| crystal | space group | system | functional | remark | result |
|---|---|---|---|---|---|
| gaseous NEtMe | - | name: ethylmethylaminyl radical | PBE0-D3(BJ)//ωB97X-D3(BJ) | not checked against measurements | IP_vert 9.25 eV; adiabatic ionisation energy to the rearranged cation 5.28 eV; EA_vert 0.27 eV; vertical detachment energy (VDE) of the anion 0.54 eV |
| MoSi<sub>2</sub> | - | [1-10] step on the (110) surface, C11b structure, unreconstructed, one layer high, from the vicinal (2 2 -1) surface with terraces 15.6 Å wide, lowest-energy edge termination in PBEsol at midway chemical potentials, whose least coordinated atom is Si with 5 neighbours, with 1 more Si atom per period than the crystal and its terraces would have | GGA-PBEsol | such dipoles came out smaller than the few measured ones | step-induced dipole moment μ per edge repeat (μ > 0 lowers the work function) -0.110 D |
| bare TiN(100) slab | - | tricarbonyl(2,3-dimethylbutadiene)ruthenium adsorbed on a full inhibitor layer of acetylacetone (enol) (bound by Hacac → C5H7O2* + ½ H2; 3.4 per nm²), less one molecule per cell,, slab cell with a surface area of 1.78 nm² | transition-state theory on optB88-vdW//r2SCAN+rVV10 | not checked against measurements; its electronic state is in doubt; with estimated vibrations | log10 of the rate coefficient for molecular desorption in s⁻¹ at 150 °C 12.6 |
| clean (110) surface of RuAl | - | C atom (bonded to 3 H and O; C-O 1.40 Å) of intact adsorbed Ti(OMe)4, at a coverage of 1.00/nm² | RPBE ΔSCF on r2SCAN+rVV10 geometries | not checked against measurements | core-level C 1s binding-energy shift (relative to C bonded to 3 H and O in gaseous Ti(OMe)4, after adding the adsorbate-free surface's work function) -1.46 eV |
| bare Rh(111) | - | surface Rh atom (bonded to H and 9 Rh, and to Si of the adsorbate; 0.1 Å above the adsorbate-free surface's top heavy atom) beside intact adsorbed SiH(NMe2)3, coverage 1.01 per nm² | PBEsol ΔSCF on r2SCAN+rVV10 geometries | its lab check passed, but had no case like this; partly dissociated, with a bond stretched by over 18%; at best metastable, as a reacted form is lower | binding energy E<sub>b</sub> of the rhodium 3d5/2 level with respect to the Fermi energy after calibration to one experimental line 307.14 eV; XPS chemical shift of Rh 3d5/2 from the substrate component -0.08 eV |
| hcp-Ru STGB (10-11)[1-210] with Ag solute | - | solute coverage of one atom per 0.66 nm² | r²SCAN | not checked against measurements | energy change on moving the solute from a substitutional site in bulk Ru to its most stable site on either fracture surface -2.15 eV |
| F-terminated Si(100)-(2×1) (one F per dimer atom) | - | Hf atom (in Cl3Hf; bonded to 3 Cl, and to 3 F of the surface) of reacted HfCl4 (split into Cl3FHf (with F from the slab, on F) and Cl (on Si)), at a coverage of 0.85/nm² | r2SCAN+rVV10 | other products may be lower | shortest Hf–Cl bond length 2.30 Å; maximum Hf–Cl bond length 2.36 Å; shortest Hf–F bond length to the surface 1.92 Å; d<sub>max</sub>(Hf–F) to the surface 2.60 Å; height along the surface normal, measured from the adsorbate-free slab's topmost heavy atom 1.4 Å |
| the gas-phase ion-pair formation e⁻ + TaCl5(AsH3) → TaCl5⁻ + AsH3⁺ + e⁻ | - | - | ωB97M-V//ωB97X-D3(BJ) | not checked against measurements | minimum energy thermochemically required for the reaction at 0 K 7.45 eV |
| α-quartz SiO2 | P3221 | Al on Si's site next to interstitial Cu, charge -1, spin 1/2, about C2 symmetry, nucleus: Cu with 2 O at 2.07 Å and 1 Si at 2.30 Å, part of the defect and with the most spin | HSE | transition-metal guests' couplings missed their lab check; this charge is never the stable one; much of the isotropic part may be the PAW potential's error; the orbital term is left out, and may be large | ⁶³Cu isotropic hyperfine constant 3176 MHz |
| a-InGaZnO<sub>4</sub> (low density, 5.24 g/cc) | - | H atom (neighbours Zn at 1.68 Å (which has 4 O), Zn at 1.75 Å (3 O); nearest O at 2.50 and 2.62 Å) at interstitial H (charge -1; as H on metal; nearest metals Zn at 1.7 Å, Zn at 1.8 Å, Zn at 2.9 Å, In at 3.0 Å and Ga at 3.6 Å) | HSE06 on r2SCAN geometries | such values missed their lab check, which had only other elements; a learned potential made the glass; usually not the lowest form at this charge; includes a lasting rearrangement of the glass | electric quadrupole coupling constant C_Q of the ²H nucleus -0.038 MHz; η (EFG) 0.67 |
| gas-phase ion-pair formation e⁻ + 1-C6H12 → CH3CH2CH2CHCHCH2⁺ + H⁻ + e⁻ | - | parent molecule: 1-hexene | CCSD(T)//ωB97X-D3(BJ) | not checked against measurements | minimum energy thermochemically required for the reaction at 0 K 10.20 eV |
| surface-bound Al(N(CH<sub>3</sub>)<sub>2</sub>)(CH<sub>3</sub>)<sub>2</sub> on Al<sub>3</sub>Ta (110), Al-terminated | - | - | rev-vdW-DF2 | this method missed its lab check; some starts fell apart, so it may be short-lived | binding energy to the surface (negative if bound) -1.96 eV; formation energy (reference phases: Al(s), CH<sub>4</sub>(g), NH<sub>3</sub>(g), H<sub>2</sub>(g)) 0.88 eV |
| Zn(C<sub>2</sub>H<sub>5</sub>)<sub>2</sub> adsorbed on the Mo(110) surface precovered with 14.3 × 10^14 Zn atoms/cm² | - | lateral cell area: 1.12 nm² | rev-vdW-DF2 | - | net charge of the adsorbed species by Bader analysis -0.18 e; change in work function due to adsorption -0.25 eV; maximum harmonic vibrational wavenumber of the adsorbate 2981 cm^-1 |
| amorphous In-Ga-Zn oxide (In:Ga:Zn = 5:1:6) | - | O atom (bonded to 1 In, 1 Ga and 2 Zn; 3.08 Å from the defect) at interstitial H (charge +1; as a hydroxyl; nearest metals Zn at 2.6 Å, Zn at 2.6 Å, In at 2.6 Å, Zn at 2.8 Å and Zn at 2.8 Å) | HSE06 on r2SCAN geometries | such values missed their lab check; a learned potential made the glass; includes a lasting rearrangement of the glass | ¹⁷O NMR quadrupolar coupling parameter C_Q -2.46 MHz |
| Si substituting for Ru at the coincidence interface of RuAl(110) with Si-terminated 3C-SiC(111) | - | area per solute 1.64 nm², supercell with 13:20 surface cells, rotation angle 16.1°, in-plane strains in SiC of 0.8% and -1.3% | r²SCAN | not checked against measurements; an idealized interface, with no sites tried inside the SiC; the host has moments that may be an artifact | energy of the solute at its most stable segregation site minus that on a substitutional site in bulk RuAl -0.76 eV |
| AlH(N(CH<sub>3</sub>)<sub>2</sub>) on the Al-termination of Al<sub>3</sub>Ti(110) | - | - | rev-vdW-DF2 | - | d<sub>min</sub>(Al–Ti), adsorbate Al to surface Ti 2.69 Å; shortest bond between an Al atom of the adsorbate and an Al atom of the surface 2.81 Å; d<sub>min</sub>(N–Al), adsorbate N to surface Al 2.01 Å; r(Al–N) within the adsorbate 1.99 Å; r(C–N) within the adsorbate 1.48 Å; r(Al–H) within the adsorbate 1.61 Å |